transition-state theory with Eckart tunneling on r2SCAN-D4//ωB97X-D3(BJ) predicts that the gas-phase oxidative addition Pt(CH3)2(cod) + SiH2Cl2 → PtH(SiHCl2)(CH3)2(cod) (cod: 1,5-cyclooctadiene) (remark: the same calculation in ωB97M-V missed its lab check on rates; may be far slower at low pressure) has a log10 of the rate constant in cm³ molecule⁻¹ s⁻¹ (100 °C, high-pressure limit) of -22.9, a log10 of the rate constant in cm³ molecule⁻¹ s⁻¹ (200 °C, high-pressure limit) of -21.5, a log10 of the rate constant in cm³ molecule⁻¹ s⁻¹ (300 °C, high-pressure limit) of -20.5 and a log10 of the rate constant in cm³ molecule⁻¹ s⁻¹ (400 °C, high-pressure limit) of -19.8.

RPBE//rev-vdW-DF2 predicts that CHCHCHCHCCHC* → CCHCHCHCCHC* + H* on Ir(111) has an activation barrier from the adsorbed reactant of 0.58 eV.

PBEsol gives the hafnium vacancy defect at the (110)-oriented surface of FeB-type HfSi terminated by silicon atoms (most stable rearrangement of the surface atoms found with 1×1 periodicity) (remark: not checked against measurements) an effective formation energy (against the bulk, stoichiometric crystal at 300 °C) of 0.55 eV.

r2SCAN+rVV10 predicts that a free-standing (112) slab of tetragonal (P42/nmc) Hf0.5Zr0.5O2 with 5 cation layers (indexing cell: 3.6 × 3.6 × 5.2 Å, cation order: alternating Hf/Zr planes, adsorbates: none) (remark: not checked against measurements; the film left that phase as it relaxed, and what it became depends on the search) has a mean cation Bader charge in cation layer 1 (counted from the surface, mean of both faces) of 2.59 e, a mean cation Bader charge in cation layer 2 (counted from the surface, mean of both faces) of 2.64 e and a mean cation Bader charge in cation layer 3 (counted from the surface, mean of both faces) of 2.69 e.

r2SCAN predicts that the 10 non-hydroxyl O atoms (those within 4 Å of the defect) at interstitial H (charge -1; as a hydroxyl; nearest metals Zn at 2.5 Å, In at 2.7 Å, In at 2.7 Å, Zn at 3.1 Å and In at 3.3 Å) in low-density non-crystalline InGaZnO4 (mass density 5.24 g/cm³) (remark: not checked against measurements; a learned potential made the glass; it may ionize in a larger cell; metals trap two of the electrons, and in HSE06 such forms are almost never as stable as charge +1; includes a lasting rearrangement of the glass; without the cell's charged background, about 0.2 eV higher per unit of positive charge) has a mean initial-state O 1s binding-energy shift (relative to the same atoms without the defect) of -0.09 eV.

PBE0-D3(BJ)//ωB97X-D3(BJ) predicts that gaseous RuMe⁻ (triplet, anion of: methylruthenium) (remark: the singlet is spin-contaminated, so the true gap is probably about twice this) has an electronic energy of the singlet relative to the triplet of 0.54 eV.

r2SCAN predicts that the hcp Ru(0001) / about 10 Å of melt-quenched W2N / hcp Ru(0001) junction (mean of 3 small samples, listed from the bottom up, close-packed rows parallel) (remark: this method missed its lab check; a learned potential made the glass; it has moments that may be an artifact) has a rigid work of separation (at the weakest rigid cut) of 5.18 J/m² and a relaxed work of separation (at the weakest rigid cut) of 3.51 J/m².

RPBE at r2SCAN's lattice gives S on Si's site next to interstitial O in diamond cubic Si (Fd-3m) (charge +2, Cs symmetry) a mean distance from O to 2 Si neighbours (for the defect's O, 64-site cell, one k-point) of 1.634 Å.

HSE06 gives Ge on the C site (Ge(C)) in monoclinic boron carbide (B4C) (Cm) (substitutional site 2a, coordination number 6 with B ligands, mean bond length at the site 1.74 Å) an only stable charge of 0.00 e.

LAK + Boltzmann transport with a constant relaxation time predicts that ε-AuSn2 (structure optimized with r2SCAN, axes chosen so that c > b > a) (remark: the same calculation in r2SCAN missed its lab check on Hall coefficients for a constant mean free path; the mean Hall coefficient's sign depends on the scattering that is assumed) has an ordinary weak-field Hall coefficient at 295 K (negative if electron-like) (field along a) of 0.778 ×10⁻¹⁰ m³/C, an ordinary weak-field Hall coefficient at 295 K (negative if electron-like) (field along b) of -2.77 ×10⁻¹⁰ m³/C, an ordinary weak-field Hall coefficient at 295 K (negative if electron-like) (field along c) of -19.2 ×10⁻¹⁰ m³/C and an ordinary weak-field Hall coefficient at 295 K (negative if electron-like) (averaged over directions) of -7.06 ×10⁻¹⁰ m³/C.

LDA on r2SCAN geometries gives the extrinsic stacking fault (ESF) on (111) in cubic aluminum antimonide (AlSb) (F-43m) a step in an electron's potential energy across the fault (going towards the cation face) of 0.007 eV.

r2SCAN-D4/SMD//B3LYP-D4 with no outer waters and a literature proton hydration energy predicts that the aqueous acid–base equilibrium [Si(C2O4)2(H2O)2] ⇌ H⁺ + [Si(C2O4)2(OH)(H2O)]⁻ (ligand, in any protonation state: oxalate) (remark: the same calculation in ωB97M-V/SMD missed its lab check; the method's mean absolute error on like measurements is 4.0 log units) has a pKa at 25 °C of -9.3.

HSE06 on r2SCAN geometries gives an In atom (bonded to 6 O at 2.05 to 2.38 Å) in amorphous In-Ga-Zn-O (In:Ga:Zn = 4:1:1) (pristine, quenched model 4) (remark: such values missed their lab check, which had only other elements; a learned potential made the glass; the sign means little, as η is near 1) a quadrupole coupling C_Q of ¹¹⁵In of -159 MHz.

HISS predicts that regular O atom near the a-HfO2/a-InGaZn4O7 interface (0.6 Å into the amorphous InGaZn4O7 from interface 1, total charge +1, reaction: O-H → H on another O, sought towards the channel's middle) (remark: one path at one site in one model; not checked against measurements) has a forward barrier of 0.11 eV, a reverse barrier of 0.18 eV and a reaction energy (final less initial state) of -0.06 eV.

transition-state theory on rev-vdW-DF2//r2SCAN+rVV10 gives tetrakis(dimethylamido)molybdenum adsorbed on a full inhibitor layer of aniline (bound by aniline → C6H6N* + ½ H2; 2.0 per nm²), less one molecule per cell, on clean W(110) (1.48 nm² surface unit cell) (remark: not checked against measurements; with estimated vibrations) a Arrhenius activation energy of molecular desorption (250 °C) of 2.42 eV, a log10 of the rate constant of molecular desorption in s⁻¹ (150 °C) of -5.7, a log10 of the rate constant of molecular desorption in s⁻¹ (250 °C) of -0.2 and a log10 of the rate constant of molecular desorption in s⁻¹ (350 °C) of 3.6.

HSE06 ΔSCF on r2SCAN+rVV10 geometries predicts that a surface O atom (bonded to Si, and to In of the adsorbate; accepting an H bond from O; 0.3 Å below the adsorbate-free surface's top heavy atom) beside the adsorbed product of the step O-InMe2* + O3 → O-InMe(CH2-OOOH)* (earlier: InMe3 binds at O-H and loses Me as CH4) on silanol-terminated SiO2 (α-cristobalite, (101) face) with 4.9 single ≡Si–OH sites per nm² (at a coverage of 0.61/nm²) (remark: its lab check passed, but had no case like this; the product may have lower forms) has a core-level O 1s binding energy (from the vacuum level of the adsorbate-free surface, calibrated to one measured line) of 536.46 eV and a core-level O 1s binding-energy shift (relative to the substrate's own line) of -1.49 eV.

r2SCAN on r2SCAN+rVV10 geometries gives a Sn atom (bonded to 4 Cl, and to N of the surface) of intact adsorbed SnCl4 on β-Si3N4(0001) with 6.0 NH2 and 6.0 NH per nm² (coverage 0.67 per nm²) (remark: less sure, as electrons probably drifted into a level that the hole pulls down) a Bader charge of Sn (with the core hole, counting its charge) of 2.25 e and an adsorbate's gain of Bader electrons with the core hole (which overstates the charge transfer) of 0.28.

r2SCAN predicts that substitutional N at the O site in a-InGaZnO with In:Ga:Zn = 2:1:1 (O site originally coordinated by two Ga at 1.83 and 1.88 Å and one In at 2.12 Å) (remark: a learned potential made the glass; not checked against measurements, and a related check on crystals missed; a single hole may be bound too weakly; one site in one model) has a transition level below conduction band (+1/0) of 0.46 eV, a transition level below conduction band (0/-1) of 0.53 eV, a transition level above valence band (+1/0) of 0.78 eV and a transition level above valence band (0/-1) of 0.72 eV.

ωB97M-V//ωB97X-D3(BJ) gives the gas-phase dissociation CoF2(NH2) → CoF(NH2) + F (remark: not checked against measurements) a bond dissociation energy at 0 K of 3.32 eV.

B2GP-PLYP-D3(BJ)//ωB97X-D3(BJ) predicts that the gas-phase dissociation Mo(CO)2(PF3) → Mo(CO)2 + PF3 (remark: not checked against measurements; a ground state's spin is unsure) has a bond dissociation energy at 0 K of 2.69 eV.

LDA gives (Y,Gd):HfO2, tetragonal P42/nmc, 6.25% Y plus 6.25% Gd cation-site substitution with compensating vacancies on 3.12% of O sites (zero stress, one Hf28Y2Gd2O62 special quasirandom structure (SQS)) (remark: not checked against measurements; the tetragonal cell is distorted, and is tetragonal only on average) a mean optical permittivity of 5.06.

optB88-vdW//rev-vdW-DF2 predicts that the splitting of surface-bound SiHBr into surface-bound SiBr and one hydrogen adatom on the silicon/titanium-terminated (131) face of C54 TiSi2 (a-axis shortest, c-axis longest) (remark: not checked against measurements) has a reaction energy (each species adsorbed separately) of 0.66 eV.

r2SCAN+rVV10 predicts that t-phase ZrO2 (space group P42/nmc) with 3.12 cation% Ti (zero stress, one Zr31TiO64 special quasirandom structure (SQS)) (remark: not checked against measurements) has a Hill bulk modulus of 192 GPa and a Hill shear modulus of 69 GPa.

DD-r2SCAN predicts that Au on the Hf site (Au(Hf)) in monoclinic hafnia (total magnetic moment 1 μB for q = -4 and 0 μB for q = -5) (remark: it has rearranged away from the named sites; one charge is never the lowest (negative U); an unsure charge correction) has a transition level above valence band (-4/-5) of 4.70 eV and a transition level below conduction band (-4/-5) of 1.88 eV.

LDA gives anatase TiO2 with 1 Ca for Ti and 2 Ta for Ti in 8 formula units (lowest arrangement found, stress-free, space group P1, the ideal anatase cell's axes a ≤ b) (remark: the same calculation in r2SCAN+rVV10 missed its lab check; the cell is polar, so this may be a frozen ferroelectric's response) a soft-mode frequency along a of 246 cm-1, a soft-mode frequency along b of 96 cm-1, a soft-mode frequency along c of 270 cm-1, a soft-mode share of the ionic permittivity along a of 0.18, a soft-mode share of the ionic permittivity along b of 0.30 and a soft-mode share of the ionic permittivity along c of 0.15.

r2SCAN + defect scattering theory predicts that interstitial Si in ZrSi2 (Cmcm) (remark: not checked against measurements; another form has nearly the same energy) has a residual resistivity in the dilute limit (averaged over directions) of 47.2 μΩ cm per at.%, a residual resistivity in the dilute limit (along a) of 28.6 μΩ cm per at.%, a residual resistivity in the dilute limit (along b) of 91.6 μΩ cm per at.% and a residual resistivity in the dilute limit (along c) of 21.4 μΩ cm per at.%.

detailed balance with unit sticking on optB88-vdW//rev-vdW-DF2 predicts that SiHF3 adsorbed on the Co/Si-terminated CoSi(100) surface (remark: the same calculation in rev-vdW-DF2 missed its lab check on binding energies) has a log10 of the desorption rate constant in s⁻¹ (200 °C) of 4.4, a log10 of the desorption rate constant in s⁻¹ (300 °C) of 6.4 and a log10 of the desorption rate constant in s⁻¹ (400 °C) of 7.8.

HSE06 on r2SCAN geometries predicts that an In atom (bonded to 5 O at 2.03 to 2.26 Å) in amorphous In-Ga-Zn oxide (In:Ga:Zn = 2:2:1) (defect-free, quenched sample 1) (remark: such values missed their lab check, which had only other elements; a learned potential made the glass) has a quadrupole coupling C_Q of ¹¹⁵In of -171 MHz.

scalar-relativistic r2SCAN predicts that a two-atom system of uncharged P and Sc in free space (lowest electronic state found, classical scattering, repulsive part of the potential, P projectile on a stationary Sc target, lab-frame energy) (remark: not checked against measurements) has a nuclear stopping cross section (at 169 eV) of 265 eV Å², a nuclear stopping cross section (at 507 eV) of 466 eV Å², a nuclear stopping cross section (at 1689 eV) of 685 eV Å² and a nuclear stopping cross section (at 5067 eV) of 902 eV Å².

rev-vdW-DF2 gives the reaction Rh(CH3C(O)CHC(CH2)O)(cod)* → Rh(cod)* + CH3C(O)CHC(CH2)O* on Rh(111) (cod: 1,5-cyclooctadiene) (remark: this method missed its lab check) an activation barrier from the adsorbed reactant of 0.34 eV.

r2SCAN+rVV10 gives the reaction Ge2H6(g) → Ge2H5* + H* (dissociative adsorption; Ge2H5 goes to the Ge atom and H to the Si atom) at the two atoms of one dimer (bare Si and bare Ge) on clean Si(001)-2x1 (surface cell area 2.36 nm²) a zero-point correction to the activation barrier (from the adsorbed state) of -0.03 eV, a zero-point correction to the transition-state energy (relative to the separated reactants) of -0.02 eV, a zero-point correction to the adsorption energy before reaction of 0.01 eV and a zero-point correction to the reaction energy (from the separated reactants to the product) of 0.02 eV.

rev-vdW-DF2 predicts that the reaction cyclo[CH(SiCl)CHCHCHCH]* → cyclo[CH(Si)CHCHCHCH]* + Cl* on Si-terminated TiSi(210) (axes b < c < a) (remark: not checked against measurements) has a reaction energy (each species adsorbed separately) of 0.19 eV.